Calculated properties

With GGA-PBEsol, we obtain for the (001) surface of ordered Ge0.4Si0.6 [C2/m] (10.6 Å thick hydrogen-passivated film) a slab thickness between the outermost non-H nuclei of 9.882 Å and a smallest separation between two non-hydrogen atoms of 2.333 Å.
With GGA-PBEsol, we obtain for the (100) surface of SnSi2Ge3 [I-4m2] (6.1 Å thick hydrogen-passivated film) a slab thickness between the outermost non-H nuclei of 4.138 Å and a smallest separation between two non-hydrogen atoms of 2.384 Å.
With GGA-PBE, we obtain for the (100) surface of ordered Si0.5Ge0.5 [Pmma] (5.9 Å thick hydrogen-passivated film) a slab thickness between the outermost non-H nuclei of 3.942 Å and a smallest separation between two non-hydrogen atoms of 2.357 Å.
Calculations on the (11-20) surface of SnSiGe2 [R3m] (4.1 Å film, hydrogen-capped) with GGA-PBEsol yield a slab thickness between the outermost non-H nuclei of 2.134 Å and a smallest separation between two non-hydrogen atoms of 2.382 Å.
With GGA-PBEsol, we obtain for the (100) surface of SnGeSi [Imm2] (6.2 Å thick hydrogen-passivated film) a slab thickness between the outermost non-H nuclei of 4.316 Å and a smallest separation between two non-hydrogen atoms of 2.387 Å.
With GGA-PBE, we obtain for the (010) surface of SnGe [Imm2] (7.2 Å film, hydrogen-capped) a slab thickness between the outermost non-H nuclei of 4.367 Å and a smallest separation between two non-hydrogen atoms of 2.486 Å.
Calculations on the (001) surface of diamond-cubic Ge [Fd-3m] (7.1 Å thick hydrogen-passivated film) with GGA-PBEsol yield a slab thickness between the outermost non-H nuclei of 5.587 Å and a smallest separation between two non-hydrogen atoms of 2.441 Å.
Calculations on the (010) surface of Si3GeSn2 [Imm2] (8.3 Å thick hydrogen-passivated film) with GGA-PBEsol yield a slab thickness between the outermost non-H nuclei of 6.276 Å and a smallest separation between two non-hydrogen atoms of 2.384 Å.
With GGA-PBEsol, we obtain for the (11-20) surface of 2H-SiC [P63mc] (6.2 Å film, hydrogen-capped) a slab thickness between the outermost non-H nuclei of 4.595 Å and a smallest separation between two non-hydrogen atoms of 1.874 Å.
With r²SCAN, we obtain for the (010) surface of ordered Si0.5Sn0.5 [Imm2] (11.1 Å thick hydrogen-passivated film) a slab thickness between the outermost non-H nuclei of 8.465 Å and a smallest separation between two non-hydrogen atoms of 2.370 Å.
Calculations on the (10-11) surface of R8 Si [R-3] (19.8 Å thick hydrogen-passivated film) with GGA-PBE yield a slab thickness between the outermost non-H nuclei of 18.76 Å and a smallest separation between two non-hydrogen atoms of 2.326 Å.
With GGA-PBE, we obtain for the (11-20) surface of ordered Ge0.25Si0.75 [P3m1] (15.6 Å thick hydrogen-passivated film) a slab thickness between the outermost non-H nuclei of 13.69 Å and a smallest separation between two non-hydrogen atoms of 2.358 Å.
Calculations on the (11-20) surface of ordered Ge0.75Si0.25 [P3m1] (7.9 Å thick hydrogen-passivated film) with GGA-PBEsol yield a slab thickness between the outermost non-H nuclei of 5.944 Å and a smallest separation between two non-hydrogen atoms of 2.392 Å.
Calculations on the (110) surface of C [Fd-3m] (20.1 Å thick hydrogen-passivated film) with GGA-PBEsol yield a slab thickness between the outermost non-H nuclei of 18.82 Å and a smallest separation between two non-hydrogen atoms of 1.517 Å.
Calculations on the (100) surface of Ge5Si [Imm2] (6.0 Å thick hydrogen-passivated film) with GGA-PBEsol yield a slab thickness between the outermost non-H nuclei of 3.935 Å and a smallest separation between two non-hydrogen atoms of 2.391 Å.
Calculations on the (11-20) surface of ordered Sn0.5Ge0.25Si0.25 [R3m] (8.4 Å thick hydrogen-passivated film) with LDA yield a slab thickness between the outermost non-H nuclei of 6.732 Å and a smallest separation between two non-hydrogen atoms of 2.403 Å.